Simulation summary

According to CCSD(T)//ωB97X-D3(BJ), the gas-phase dissociation SnMe3(NCO) → SnMe3 + NCO (remark: not checked against measurements) has a ΔE_diss(0 K) of 4.28 eV. According to PBEsol + SOC + Landauer transport, the Si impurity in the Σ19 (116)[11̄0] symmetric tilt boundary of bcc tungsten (substitutional at W site, 1.62 solute atoms/nm²) (remark: the same calculation in r2SCAN missed its lab check on pure metals' clean boundaries; the functionals differ widely on the added resistance; may not be converged) has an additional specific resistance due to the solute of 0.030 fΩ m², a resistance-area product of 1.45 fΩ m², a mean electron reflection probability of 54.1 % and a Landauer conductance per unit area of 0.3734 ×10¹⁵ S/m². According to HSE06 ΔSCF on r²SCAN+rVV10 geometries, an S atom (in ClHSSb; bonded to H and Sb; accepting an H bond from O) of the adsorbed product of the step O-SbCl2* + H2S → O-SbCl(SH)* + HCl (earlier: SbCl3 binds at O-H and loses Cl as HCl) on α-cristobalite SiO₂(101) slab with single (Q3) silanols at a coverage of 4.9 nm⁻² (θ = 0.61 nm⁻²) (remark: its lab check passed, but had no case like this; the product may have lower forms; less sure, as electrons probably drifted into a level that the hole pulls down) has a S 2p3/2 binding energy (referenced to the vacuum level of the adsorbate-free surface, calibrated to one measured line) of 168.60 eV. At the ωB97M-V//r²SCAN+rVV10 level, the ligand transfer F* + GeCl4 → Cl* + GeFCl3, which hands Cl to a top Al atom (originally bonded to 5 F) on α-AlF₃(011̄2) at the pentacoordinated surface site (periodic surface cell, 1.92 nm² in area) (remark: not checked against measurements; the ligand ends on another atom) shows a reaction energy from the most strongly bound state found to the separated products of 1.46 eV. At the DFT-r2SCAN level, the recoil ejection of F from the surface of F-modified Mo(110) (3.6 F nm⁻² added to the bare surface) (F recoil perpendicular to and away from the surface, outermost site, 3 F–Mo surface bonds, cell area 0.84 nm², 0 K) shows a ⟨d(F-Mo)⟩ to the surface before the kick of 2.25 Å, a pre-recoil Bader charge QB of the F that receives the kick of -0.73 e and a mean partial charge from Bader analysis on the molybdenum attached to it before momentum transfer of 0.17 e. At the r²SCAN on r²SCAN+rVV10 geometries level, the reaction Si-C + CH3OH → Si-OCH3 + H-C of one molecule with one Si-C bond in a-SiBCN containing 8 at.% H (Si₂₈B₂₄N₅₄C₈H₁₀ cell) (scission of one 1.93 Å bond chosen for its low-lying transition state, with 3 N and 1 C around the attacked silicon and 2 B and 2 Si around the leaving carbon, whose other bonds lie 95°, 112° and 129° from it) (remark: the same calculation in r2SCAN+rVV10 missed its lab check on reaction energies; the glass is a bond-switching model; other bonds change too; this glass's gap and easiest reactions may be those of defects) shows an E(product) − E(empty glass) − E(free molecule) of -0.03 eV. At the rev-vdW-DF2 level, OH adsorbed on Cu(100), with half a layer of Cl in fourfold hollows (c(2×2)) (coverage 0.99 per nm², intact) (remark: not checked against measurements) shows an adsorption energy, negative when adsorption is favourable of -2.44 eV. At the ωB97M-V/C-PCM//B3LYP-D4 level, the aqueous cleavage of the Ge-Ge bond of Ge(OH)₃-GeH₃ (a cluster model of germanium) by HF with H₃O⁺ (3 extra explicit H2O, [preassociated etchant] = 1 M, associative alternative to the lowest-energy path found) (remark: this method missed its lab check; ωB97M-V's barriers for Ge and SiGe are far above those from measured etch rates) shows a largest free energy barrier at 25 °C measured from the reactants or any preceding minimum of 206.3 kJ mol⁻¹. At the DFT-r2SCAN level, Cr_Si at the Si core of the Frank partial bounding an intrinsic stacking fault in carborundum in P6₃mc (4H polytype, b = 1/4[0001], ξ along ⟨11-20⟩, faulted (0001) plane, lowest-energy core among those searched, 12.3 Å line length per defect) (remark: this method missed its lab check in Si) shows a dislocation binding energy with the Fermi level at the middle of the band gap, positive if attractive, defect charge 0 in the bulk and -1 at the dislocation core of 1.26 eV, a segregation energy to the dislocation for charge state 0, sign chosen so that positive means attraction of 1.15 eV and a segregation energy to the dislocation for charge state -1, sign chosen so that positive means attraction of 2.17 eV. At the DD-PBE0 on HSE06 geometries level, Al on Mg's site next to a vacancy of Mg in MgO in Fm-3m (charge +1, spin 1, about C2v symmetry, nucleus: Mg with 6 O at 2.05 to 2.14 Å, 2.14 Å from the atom with the most spin, mean of 4 alike) (remark: the isotropic part lacks core polarization) shows an isotropic hyperfine constant a(²⁵Mg) of 1.03 MHz and a b(²⁵Mg) = (A∥ − a)/2 of -0.12 MHz. At the LAK on r²SCAN geometries level, an O atom (bonded to 4 Zn at 1.98 to 2.11 Å) in amorphous In-Zn-O with In:Zn = 1:3 (sample 5, generated by quenching, no defect introduced) (remark: such values missed their lab check; a learned potential made the glass) shows a nuclear quadrupole coupling constant C_Q of ¹⁷O of -2.18 MHz. According to r²SCAN ΔSCF, an O atom (bonded to 3 Al at 1.76 to 1.94 Å; 2.7 Å from the defect's centre; 3.6 Å into the amorphous Al2O3 from the electrode's outer plane) at interstitial Cl (2.2 Å into the amorphous Al2O3 from the electrode's outer plane) in a stack of Mo(110)/a-Al₂O₃/Mo(110) stack with 6.2 extra O atoms per nm² (remark: atoms' shifts narrowly missed their lab check; one small model of the interface; the stack has a lower, rebuilt form; includes a wider rearrangement of the stack; the shift's zero is unsure by a few tenths of an eV) has an O 1s binding energy shift with respect to the average in defect-free amorphous Al₂O₃ at 3–5.5 Å from the metal of -0.57 eV. According to r²SCAN ΔSCF on r²SCAN+rVV10 geometries, a surface Al atom (bonded to 3 N, and to C and Zn of the adsorbate; 1.7 Å below the adsorbate-free surface's top heavy atom; one of 2 alike) beside intact adsorbed ZnEt2 on (0001) surface of AlN with three fluorine atoms for every four outermost aluminum atoms (θ = 1.00 nm⁻²) (remark: its lab check passed, but had no case like this; the slab has an unscreened polarization field; the slab's own field lowers the top's lines by roughly 0.55 eV against the substrate's; at best metastable, as a reacted form is lower; a bond of the surface opens) has a ΔEB(Al 2p3/2) relative to the substrate line of 0.14 eV and an initial-state part of BE(Al 2p3/2) − BE(substrate Al 2p3/2) of 0.15 eV. At the DFT-HSE06 level, the Fe_Ga–Ca_Ga center in wurtzite gallium mononitride (lowest-energy configuration for each charge state) (remark: not checked against measurements) shows a relaxation volume of the defect with charge -1, electron chemical potential at the VBM of 11.9 Å³, a ΔV_rel (q = -1, EF = EC) of 5.8 Å³, a strain derivative of the defect formation energy, dE_f/dε, for biaxial tension in the (001) plane, q = -1, EF at the VBM of -251 meV/%, a rate of change of the formation energy with uniaxial-stress tensile strain along [100], q = -1, Fermi energy at the valence band edge, lowest value over orientations of -87 meV/% and a maximum strain derivative of the defect formation energy over orientations, uniaxial tension along [100], charge state -1, Fermi level at the VBM of -82 meV/%. At the ωB97X-D3(BJ) level, the reactant complex of the gas-phase ligand exchange B(CH3)3 + SiH3N(CH3)2 → B(CH3)2(N(CH3)2) + SiH3CH3 (total electron spin 0) shows a S_rel (298 K, 1 bar, separated reactants as zero) of -217.5 J/(mol K) and a total Hirshfeld charge of the reactant 1 fragment of -0.35 e. According to rev-vdW-DF2//r²SCAN+rVV10, a neutral S atom on C's site in H-covered 4H-SiC(11-20) (1.07 nm² cell) (remark: r2SCAN+rVV10 missed its lab check; the dopant has lost some of that site's bonds) has a surface segregation energy from the fifth layer, negative if favourable of -1.79 eV and a segregation energy from the fifth atomic layer to the top atomic layer, with that site's H gone to the gas as ½ H2 (negative if favourable) of -2.46 eV. According to r²SCAN-D4//ωB97X-D3(BJ), the gas-phase abstraction Ir(Me-amd)(CO)2 + NH2 → Ir(CH3NC(CH2)NCH3)(CO)2 + NH3 (Me-amd: N,N'-dimethylacetamidinate) (remark: the same calculation in ωB97M-V missed its lab check on transition metals' reaction enthalpies) has a ΔH_rxn at 298 K of -55.4 kJ mol⁻¹. According to transition-state theory with Eckart tunneling on ωB97M-V//ωB97X-D3(BJ), the gas-phase oxidative addition Mo(EtCp)2 + CH4 → MoH(EtCp)2(CH3) (remark: this method missed its lab check on rates; needs a change of spin, so may be far slower; another path, which needs no crossing of spins, may set the rate; may be far slower at low pressure) has a log10 of the high-pressure-limit rate constant (cm³ molecule⁻¹ s⁻¹) for the singlet pathway at 100 °C of -23.9, a log10 of the high-pressure-limit rate constant (cm³ molecule⁻¹ s⁻¹) for the singlet pathway at 200 °C of -21.9, a log10 of the high-pressure-limit rate constant (cm³ molecule⁻¹ s⁻¹) for the singlet pathway at 300 °C of -20.5 and a log10 of the high-pressure-limit rate constant (cm³ molecule⁻¹ s⁻¹) for the singlet pathway at 400 °C of -19.5. According to HISS, interstitial O near the interface of SiO2 on the polar faces of GaN (3.0 Å into the GaN from interface 1, the Ga face, (0001), of GaN against SiO2, bonded to 4 Ga at charge +2, bonded to 3 Ga + 1 N at charge 0) (remark: one site in one model; includes a wider rearrangement of the stack; the defect moves or rebonds away from this site; the same calculation in HSE06 missed its lab check) has an energy of the +2/+1 transition level relative to the valence-band edge of GaN of 1.76 eV and an energy of the +1/0 transition level relative to the valence-band edge of GaN of 2.77 eV. According to CCSD(T)//ωB97X-D3(BJ), the gas-phase ion-pair formation e⁻ + Co(CO)2(NO)(OH2) → Co(CO)(NO)(OH2)⁻ (as loosely held pieces) + CO⁺ + e⁻ (remark: not checked against measurements; some of this molecule's thresholds have a large triples correction) has a reaction threshold energy from thermochemistry at 0 K of 14.33 eV. At the harmonic transition-state theory on r²SCAN+rVV10//rev-vdW-DF2 level, the reaction Si2Cl6* → SiCl2SiCl3* + Cl* on Si-terminated PtSi(011) (axes b < a < c) precovered with 3.8 CH3 per nm² (slab area 1.58 × 10⁻¹⁴ cm² per cell) (remark: the same calculation in rev-vdW-DF2 missed its lab check on clean surfaces' barriers; DFT didn't follow the whole path; may be too fast, as any rise to the separated fragments isn't counted) shows a log10(k1/s⁻¹), forward step, T = 200 °C of 7.1, a log10(k1/s⁻¹), forward step, T = 300 °C of 7.9, a log10(k1/s⁻¹), forward step, T = 400 °C of 8.5 and a log10 of the reactive uptake coefficient at 300 °C, excluding site blocking by the layer of -3.8. At the PBEsol + harmonic transition-state theory on rescaled r²SCAN geometries and vibrations level, I migration by the interstitial mechanism in NiSi in Pnma (at rest I takes a site of Si and pushes that atom out, in the fastest direction, along [010], under 1 bar each of HI and H2, as if the solution stayed dilute and no compound formed) (remark: not checked against measurements; the lowest interstitial has a host atom off its site, which may take a high barrier to reach; the small cell strains the interstitial, raising its energy; the small cell strains the saddle, raising its energy; one saddle of the network is mostly a move of host atoms, with an assumed prefactor) shows a common logarithm of the permeability coefficient in atoms per metre per second at 100 °C of -96.6, a common logarithm of the permeability coefficient in atoms per metre per second at 400 °C of -46.1 and a common logarithm of the permeability coefficient in atoms per metre per second at 800 °C of -22.6. At the rev-vdW-DF2 level, N₂H₄ adsorbed on PF₃-precovered Ru(0001) with 2.9 PF₃ per nm² (slab area 1.02 × 10⁻¹⁴ cm² per cell) shows a net adsorbate charge (Bader partitioning of the electron density) of 0.28 e, an adsorbate-induced work function change of -0.87 eV and an upper end of the adsorbate's harmonic vibrational spectrum of 3388 1/cm. According to r²SCAN ΔSCF, the Hᵢ–Vac_O center in bromellite (beryllium monoxide) (charge -3, atom: Be with 1 H at 1.33 Å, 1 O at 1.80 Å and 4 Be at 1.89 to 2.04 Å, 1.3 Å from the defect) (remark: such values missed their lab check, which had only other elements) has a ΔBE(Be 1s) vs. defect-free bulk of -5.74 eV. At the r²SCAN-D4/SMD//B3LYP-D4 with no outer waters level, the aqueous conversion of [Co(C3H2O4)(OH)(H2O)3] (octahedral, singlet, ligand bound by 2 carboxyl O) to [Co(C3H2O4)(OH)(H2O)4] (octahedral, singlet, ligand bound by 1 carboxyl O) (balanced by liquid water; ligand, in any protonation state: malonate) (remark: not checked against measurements) shows a standard free energy change ΔG° at 25 °C of 27.3 kJ mol⁻¹. At the optB88-vdW//rev-vdW-DF2 level, the reaction ZrBr2* + H* → ZrBr* + HBr* on Si-terminated ZrSi2(021) (axes c < a < b) (remark: the same calculation in rev-vdW-DF2 missed its lab check; only an estimate, as no saddle converged) shows an energy barrier measured from the isolated adsorbed reactants of 2.09 eV. According to B3LYP-D4/C-PCM, the intermediate in the aqueous cleavage of the Ge-H bond of Ge(SiH3)3-H (a cluster model of SiGe) by NH2O⁻ (3 further explicit waters, etchant at 1 mol/L, associative path; at this point: adduct) has a d(Ge–H) for the bond to the leaving group of 1.681 Å, a new Ge–O bond length of 2.240 Å and an angle between the newly formed bond and the leaving-group bond of 177 deg. According to PBE0-D3(BJ)//ωB97X-D3(BJ), the gas-phase ligand-exchange reaction TaH₃(CH₃O)₂ + SiH₄ → TaH₄(CH₃O) + SiH₃OCH₃ (remark: not checked against measurements) has a ΔH_rxn at 298 K of 126.6 kJ mol⁻¹. According to rev-vdW-DF2//r²SCAN+rVV10, a neutral Ga atom on Ge's site in clean Ge(001)-2×1, strained by −3.0% in its plane (1.20 nm² cell) (remark: r2SCAN+rVV10 missed its lab check) has an E_seg(9→6), negative = favourable of 0.00 eV. According to r²SCAN+rVV10, the reaction Si-C + H2 → Si-H + H-C of one molecule with one Si-C bond in a-SiCN:H with 21 at.% H (modeled as Si₄₆N₃₂C₂₆H₂₈) (local environment of one typical 1.96 Å bond: 3 N and 1 C around the attacked Si, 4 Si around the leaving C, whose remaining bonds make 111°, 122° and 127° with that bond) (remark: this method missed its lab check on reaction energies; the glass is a bond-switching model; this glass's gap and easiest reactions may be those of defects) has a ΔGr (T = 25 °C, pi = 1 bar for every gas) of 1.65 eV, a ΔGr (T = 400 °C, pi = 1 bar for every gas) of 2.17 eV and a ΔGr (T = 900 °C, pi = 1 bar for every gas) of 2.89 eV. At the DFT-r2SCAN level, the Hᵢ–Mo_W center in tungstenite (tungsten(IV) sulfide) in P6₃/mmc (2H polytype, lattice fixed to experiment, defect charge 0, point group Cs) shows a H–S bond length at the defect of 1.403 Å and a total spin magnetic moment of 1 μ_B. According to HSE06-D3(BJ)//r²SCAN+rVV10, the etch step (*Ge)SiH2(OH) + HF(g) + H2O(g) → *GeH + H2O(g) + SiH2F(OH)(g) (HF breaking the last Si-Ge back bond, with H2O as the proton's relay) on Ge(111), with one H on each top Ge atom (1.25 nm² cell) (remark: its k-points omit Γ, so the gap may be too wide) has a calculated gap between the highest occupied and lowest unoccupied levels of the thin slab before reaction, including surface states of 1.82 eV, an energy of the highest occupied state of the initial slab, referenced to vacuum of -5.03 eV, a position of the slab's lowest empty level prior to reaction, with the vacuum level set to zero of -3.21 eV, a calculated E_LUMO − E_HOMO of the reacted thin slab (surface states counted, any gas product removed) of 1.82 eV, an E_HOMO − E_vac of the slab (after the step, any gaseous product desorbed) of -4.87 eV and an E_LUMO of the reacted slab (E_vac = 0, any gas product removed) of -3.05 eV.